Crystal & Space group & Theory & Result \\
\hline
A15 Ti3Hg & - & r2SCAN & spin polarization P of the electric current (P < 0 for minority spin) 0.00 %; lowest plasma frequency ωp along any direction 2.27 eV; highest Drude plasma frequency along any direction 2.27 eV; ρλ 19.7 10⁻¹⁶ Ω m²; ρλ along the best axis 19.7 10⁻¹⁶ Ω m²; worst-axis ρλ product 19.7 10⁻¹⁶ Ω m² \\
Nb1 O4 Sr2 & #139 & r2SCAN & spin polarization P of the electric current (P < 0 for minority spin) 0.00 %; lowest plasma frequency ωp along any direction 0.30 eV; highest Drude plasma frequency along any direction 3.60 eV; ρλ 28.3 10⁻¹⁶ Ω m²; ρλ along the best axis 18.9 10⁻¹⁶ Ω m²; square root of the Fermi-surface average of v_F² 4.61 10⁵ m/s \\
In3Se2 & R-3m & r2SCAN & spin polarization P of the electric current (P < 0 for minority spin) 0.00 %; lowest plasma frequency ωp along any direction 2.27 eV; highest Drude plasma frequency along any direction 3.06 eV; ρλ 34.6 10⁻¹⁶ Ω m²; ρλ along the best axis 31.5 10⁻¹⁶ Ω m²; worst-axis ρλ product 43.2 10⁻¹⁶ Ω m² \\
Cd2 Pt3 & #83 & r2SCAN & spin polarization P of the electric current (P < 0 for minority spin) 0.00 %; lowest plasma frequency ωp along any direction 4.30 eV; highest Drude plasma frequency along any direction 4.64 eV; ρλ 15.0 10⁻¹⁶ Ω m²; ρλ along the best axis 13.5 10⁻¹⁶ Ω m²; worst-axis ρλ product 16.0 10⁻¹⁶ Ω m² \\
Au2 Nb3 & #139 & r2SCAN & spin polarization P of the electric current (P < 0 for minority spin) 0.00 %; lowest plasma frequency ωp along any direction 3.53 eV; highest Drude plasma frequency along any direction 4.52 eV; ρλ 12.4 10⁻¹⁶ Ω m²; ρλ along the best axis 10.9 10⁻¹⁶ Ω m²; worst-axis ρλ product 17.0 10⁻¹⁶ Ω m² \\
Sr3Pd2 & R-3 & r²SCAN+rVV10 & spin polarization P of the electric current (P < 0 for minority spin) 0.00 %; square root of the Fermi-surface average of v_F² 4.02 10⁵ m/s; lowest plasma frequency ωp along any direction 2.01 eV; ρλ 41.6 10⁻¹⁶ Ω m²; ρλ along the best axis 32.2 10⁻¹⁶ Ω m²; worst-axis ρλ product 48.8 10⁻¹⁶ Ω m² \\
Au3 Ta1 & #139 & r2SCAN & spin polarization P of the electric current (P < 0 for minority spin) 0.00 %; lowest plasma frequency ωp along any direction 4.32 eV; highest Drude plasma frequency along any direction 4.40 eV; ρλ 15.9 10⁻¹⁶ Ω m²; ρλ along the best axis 15.6 10⁻¹⁶ Ω m²; worst-axis ρλ product 16.0 10⁻¹⁶ Ω m² \\
Hf2 Rb1 Se6 & #71 & r²SCAN+rVV10 & spin polarization P of the electric current (P < 0 for minority spin) 0.00 %; square root of the Fermi-surface average of v_F² 16.37 10⁵ m/s; lowest plasma frequency ωp along any direction 0.06 eV; ρλ 41.2 10⁻¹⁶ Ω m²; ρλ along the best axis 13.8 10⁻¹⁶ Ω m²; ωp (E ∥ a) 0.39 eV \\
ScCuSi & P-62m & r2SCAN & spin polarization P of the electric current (P < 0 for minority spin) 0.00 %; lowest plasma frequency ωp along any direction 1.78 eV; highest Drude plasma frequency along any direction 2.74 eV; ρλ 44.6 10⁻¹⁶ Ω m²; ρλ along the best axis 28.7 10⁻¹⁶ Ω m²; worst-axis ρλ product 61.7 10⁻¹⁶ Ω m² \\
Ge1 In3 Na2 & #156 & r2SCAN & spin polarization P of the electric current (P < 0 for minority spin) 0.00 %; lowest plasma frequency ωp along any direction 2.95 eV; highest Drude plasma frequency along any direction 3.73 eV; ρλ 27.1 10⁻¹⁶ Ω m²; ρλ along the best axis 24.0 10⁻¹⁶ Ω m²; worst-axis ρλ product 36.6 10⁻¹⁶ Ω m² \\
Al3 Au1 Nb2 & #123 & r2SCAN & spin polarization P of the electric current (P < 0 for minority spin) 0.00 %; lowest plasma frequency ωp along any direction 4.09 eV; highest Drude plasma frequency along any direction 4.90 eV; ρλ 16.1 10⁻¹⁶ Ω m²; ρλ along the best axis 15.0 10⁻¹⁶ Ω m²; worst-axis ρλ product 16.6 10⁻¹⁶ Ω m² \\
Pt1 Zr1 & #221 & r2SCAN & spin polarization P of the electric current (P < 0 for minority spin) 0.00 %; lowest plasma frequency ωp along any direction 6.93 eV; highest Drude plasma frequency along any direction 6.93 eV; ρλ 6.4 10⁻¹⁶ Ω m²; ρλ along the best axis 6.4 10⁻¹⁶ Ω m²; worst-axis ρλ product 6.4 10⁻¹⁶ Ω m² \\